First-principles data

compound; system; functional; remark; passivation reaction energy (negative if exothermic) exchanging atoms with graphite and H2 molecules (Fermi level at mid-gap of Si) [eV]; passivation reaction energy (negative if exothermic) from CH4, releasing 1/2 H2 (Fermi level at mid-gap of Si) [eV]
a Si dangling bond (backed by two N and one O) with added CH3 near the interface of Si4O5N2 on Si(001); 1.9 Å into the amorphous Si4O5N2 from interface 1; r²SCAN; "one site in one model; the site was built around H, so may be tight; a lower structure may be missing; not checked against measurements"; -2.19; -0.95